Crystal & Space group & System & Theory & Remark & Result \\
\hline
the gas-phase protolysis RhCl(CO)2 + CH3C(O)OH → Rh(CH3C(O)O)(CO)2 + HCl & - & - & ωB97M-V//ωB97X-D3(BJ) & - & Eckart tunneling correction factor for the highest transition state at 100 °C 1; Eckart tunneling correction factor for the highest transition state at 200 °C 1; Eckart tunneling correction factor for the highest transition state at 300 °C 1; Eckart tunneling correction factor for the highest transition state at 400 °C 1 \\
otherwise H-saturated 3C-SiC(001)-2×1 slab & - & reaction NH2* → NH2(g) (desorption of a radical) at a surface Si atom, neighbouring Si capped by H, 1.52 nm² simulation cell & HSE06-D3(BJ)//r²SCAN+rVV10 & not checked against measurements & desorption energy (E_des) 4.31 eV \\
monoclinic Ga2O3 & - & complex of a substitutional Fe impurity at the Ga site and a substitutional In impurity at the Ga site, charge +1, spin 2, on the Ga site with 6 O at a mean 2.00 Å and the Ga site with 6 O at a mean 2.00 Å, about C1 symmetry, nucleus: Fe with 6 O at 1.82 to 2.10 Å, part of the defect and with the most spin & PBEsol on HSE06 geometries & transition-metal guests' couplings missed their lab check; the ground state is unsure; the orbital term is left out, and may be large & isotropic ⁵⁷Fe hyperfine coupling constant A_iso -14.4 MHz; anisotropic ⁵⁷Fe hyperfine coupling constant b (A∥ = a + 2b) 3.61 MHz \\
C at a subsurface interstitial site of the N-terminated ε-phase TaN(10-11) surface & - & 1.2 × 10¹⁴ C atoms/cm², most stable position in the 2.15–4.3 Å depth range & RPBE on rescaled rev-vdW-DF2 geometries & the same calculation in rev-vdW-DF2 missed its lab check on pure metals; metastable, as a structure with a displaced host atom lies lower & ΔE_abs of C vs. gas-phase CH4 − 2 H2 (negative = exothermic) 5.55 eV; relative energy vs. surface C 3.44 eV \\
macedonite (PbTiO3) & - & substitutional Pt impurity at the Ti site & DD-RSH-CAM & - & highest thermodynamically stable charge state 1 e; minimum stable charge q_min -4 e \\
cubic AlAs & - & substitutional O impurity at the As site, charge -1, Cs symmetry, local vibrational mode: the highest of 8 & HSE06 at r²SCAN's lattice & - & vibrational wavenumber in the harmonic approximation using a cell with 64 sites and a single k point 589 1/cm \\
gaseous Zr(OMe)3(OSiMe3) & - & name: trimethoxo(trimethylsiloxo)zirconium & ωB97M-V//ωB97X-D3(BJ) & not checked against measurements; the ion is at best metastable & EA (adiabatic) -0.38 eV; anion VDE 0.96 eV \\
In-Ga-Zn oxide (amorphous, 5:1:6 metal atomic ratio) & - & In atom (bonded to 5 O; to 6 O without the defect; 2.49 Å from the defect) at an O vacancy with one H 2.5 Å away (charge -1; as H on metal; the missing O was bonded to 2 In and 2 Zn; the metals nearest to the vacant site are In at 1.6 Å, In at 1.9 Å, In at 2.5 Å, Zn at 2.5 Å and Zn at 2.8 Å) & r²SCAN & such values missed their lab check, which had only other elements; a learned potential made the glass; it may ionize in a larger cell; metals trap two of the electrons, and in HSE06 such forms are almost never as stable as charge +1; includes a lasting rearrangement of the glass; the sign means little, as η is near 1 & ¹¹⁵In C_Q 134 MHz; quadrupole asymmetry parameter η 0.94 \\
ordered Ga0.75Al0.25P & P-43m, cubic & F at an interstitial site, atomically ordered alloy, each species in equilibrium with its pure elemental phase & r²SCAN with HSE06 band edges & a lower state may be missing; not checked against measurements & defect formation energy E^f for a mid-gap Fermi level -2.41 eV; thermodynamically stable charge state at EF = E_VBM + Eg/2 -1 e \\
In-Ga-Zn oxide (amorphous, 3:2:1 metal atomic ratio) & - & Zn atom (bonded to 4 O; 2.63 Å from the defect) at an O vacancy (charge 0; the missing O was bonded to 1 In, 1 Ga and 1 Zn; nearest metals In at 1.8 Å, Ga at 2.5 Å, Zn at 2.6 Å, Zn at 2.7 Å and In at 3.3 Å) & HSE06 on r²SCAN geometries & such values missed their lab check; a learned potential made the glass; it may ionize in a larger cell & ⁶⁷Zn C_Q -21.5 MHz \\
zinc-blende GaAs & - & substitutional Na impurity at the Ga site, total magnetic moment 0 μB for q = 0 and 1 μB for q = -1 & HISS & the spin is unsure; may be a broken-symmetry spin state; this method missed its lab check & (0/-) defect level above the top of the valence band 0.32 eV; (0/-) defect level below the bottom of the conduction band 1.40 eV \\
WC & P-6m2, hexagonal & WC structure, sheared on (0001) along [1-100] with a constant superimposed hydrostatic tensile stress of 2 GPa, otherwise relaxed, stress and strain measured from the prestressed state & RPBE & - & shear stress (true) at 15.3% applied shear strain 32.3 GPa; shear stress (true) at 17.5% applied shear strain 31.2 GPa \\